Calculations on a (100) slab of intermetallic Ta<sub>5</sub>Mo<sub>4</sub> (space group I4/mmm) (9.6 Å film) with EAM (force field) yield a surface energy of 2.39 J/m2. Calculations on a (11-20) slab of tantalum titanium oxide (TaTi<sub>2</sub>O<sub>6</sub>) (space group P-31m) (7.4 Å film) with DFT (PBEsol) yield a surface energy of 1.15 J/m2. With hybrid DFT (HSE06), we obtain for a Ba2AuN2(010) slab (space group C2/c) (6.4 Å thin film) (remark: doubtful: it includes the strain energy of another functional's geometry) a surface energy of 0.40 J/m2. Calculations on a (110) slab of intermetallic HfPdAgIn (space group F-43m) (11.6 Å film) with r2SCAN+rVV10 yield a surface energy of 1.66 J/m2. With hybrid DFT (HSE06), we obtain for a (100) slab of scandium bismuth oxide (ScBiO<sub>3</sub>) (space group Pnma) (11.7 Å film) a surface energy of 0.85 J/m2. Calculations on the (110) surface of V2Mo (space group I4/mmm) (10.6 Å film) with DFT (LDA) (remark: doubtful: it includes the strain energy of another functional's geometry) yield a surface energy of 3.00 J/m2. With HSEsol, we obtain for a (11-20) slab of magnesium cyanamide (space group P6<sub>3</sub>/mmc) (4.9 Å film) (remark: doubtful: it includes the strain energy of another functional's geometry) a surface energy of 0.86 J/m2. Calculations on the (001) surface of Au2Cu (space group I4/mmm) (5.7 Å film) with DFT (PBEsol) yield a surface energy of 1.00 J/m2. With EAM (force field), we obtain for the (11-20) surface of Co2Cu3Al2 (space group R3m) (6.5 Å film) a surface energy of 1.62 J/m2. Calculations on the (11-20) surface of CoNiCu4 (space group P3m1) (7.5 Å film) with AM05 (remark: doubtful: it includes the strain energy of another functional's geometry) yield a surface energy of 2.57 J/m2. With PET-OMat-S (machine-learned potential), we obtain for a (110) slab of intermetallic MgZrNi<sub>2</sub>Bi<sub>2</sub> (space group I-42d) (10.9 Å film) a surface energy of 1.06 J/m2. With DFT (PBEsol), we obtain for the (10-10) surface of delafossite AgAlO2 (space group R-3m) (6.7 Å film) a surface energy of 2.49 J/m2. With SevenNet-0 (machine-learned potential), we obtain for a (110) slab of intermetallic MgSc<sub>2</sub>Hf (space group P4/mmm) (11.3 Å film) a surface energy of 0.98 J/m2. Calculations on a (001) slab of SrH<sub>4</sub>N<sub>2</sub> (space group I4<sub>1</sub>/amd) (5.5 Å film) with DFT (PBEsol) yield a surface energy of 0.38 J/m2. With hybrid DFT (HSE06), we obtain for a (101) slab of Ba<sub>2</sub>La<sub>4</sub>As<sub>3</sub>N<sub>2</sub> (space group I4/mmm) (9.5 Å film) (remark: doubtful: it includes the strain energy of another functional's geometry) a surface energy of 0.66 J/m2. With PET-MAD-S 1.6 (machine-learned potential), we obtain for a (110) slab of intermetallic Ta<sub>4</sub>WMo (space group P4/mmm) (4.5 Å film) a surface energy of 2.82 J/m2. With MACE-MPA-0 (machine-learned potential), we obtain for a (10-10) slab of intermetallic CaMg<sub>6</sub>Y<sub>2</sub> (space group P6/mmm) (15.6 Å film) a surface energy of 0.74 J/m2. With PET-MAD-S 1.6 (machine-learned potential), we obtain for a (11-20) slab of intermetallic Y<sub>2</sub>ZnGa<sub>3</sub> (space group P3m1) (4.3 Å film) a surface energy of 1.35 J/m2. Calculations on a (11-20) slab of lanthanum platinum selenide (La<sub>2</sub>PtSe) (space group P6<sub>3</sub>/mmc) (6.2 Å film) with DFT (PBEsol) yield a surface energy of 0.98 J/m2. With DFT (LDA), we obtain for a (100) slab of intermetallic BaAu<sub>2</sub>InSn (space group I-4m2) (4.6 Å film) (remark: doubtful: it includes the strain energy of another functional's geometry) a surface energy of 0.78 J/m2. Calculations on a (110) slab of intermetallic Fe<sub>4</sub>Co<sub>3</sub>Pd (space group I4<sub>1</sub>/amd) (8.1 Å film) with DFT (r2SCAN) yield a surface energy of 2.21 J/m2. With MACE-MPA-0 (machine-learned potential), we obtain for a (101) slab of intermetallic Ti<sub>4</sub>Rh<sub>5</sub>Al (space group P4/mmm) (11.5 Å film) a surface energy of 2.18 J/m2. With SevenNet-0 (machine-learned potential), we obtain for a (001) slab of scheelite-type rubidium perrhenate (6.5 Å film) a surface energy of 0.15 J/m2. Calculations on the (10-10) surface of Hf3Zr3GaSb2 (space group P-62m) (19.5 Å film) with GAM (remark: doubtful: it includes the strain energy of another functional's geometry) yield a surface energy of 1.86 J/m2. Calculations on a (10-10) slab of manganese hafnium antimonide (MnHfSb<sub>2</sub>) (space group P-3m1) (6.9 Å film) with hybrid DFT (HSE06) (remark: doubtful: it includes the strain energy of another functional's geometry) yield a surface energy of 0.85 J/m2. With r2SCAN+SOC, we obtain for a (110) slab of cesium potassium iridium fluoride (Cs<sub>2</sub>KIrF<sub>6</sub>) (space group Fm-3m) (6.4 Å film) a surface energy of 0.38 J/m2. With DFT (PBEsol), we obtain for a (001) slab of Sr<sub>3</sub>SiO (space group Pnma) (10.6 Å film) a surface energy of 0.63 J/m2. Calculations on a (11-20) slab of intermetallic RhNiCu<sub>2</sub> (space group R-3m) (7.7 Å film) with hybrid DFT (HSE06) (remark: doubtful: it includes the strain energy of another functional's geometry) yield a surface energy of 1.78 J/m2. Calculations on the (11-20) surface of La2PTe (space group R3m) (12.7 Å film) with PET-OMat-S (machine-learned potential) yield a surface energy of 0.84 J/m2. With PET-OMAD-S (machine-learned potential), we obtain for a (001) slab of BaSiSe<sub>3</sub> (space group C2/m) (10.7 Å film) a surface energy of 0.11 J/m2. Calculations on a (0001) slab of intermetallic Ti<sub>2</sub>Ni<sub>2</sub>Zn<sub>3</sub> (space group R-3m) (12.4 Å film) with DFT (LDA) (remark: doubtful: it includes the strain energy of another functional's geometry) yield a surface energy of 1.52 J/m2. With HSE12s, we obtain for the (010) surface of BaInTaO5 (space group C2/c) (9.7 Å film) (remark: doubtful: it includes the strain energy of another functional's geometry) a surface energy of 2.11 J/m2.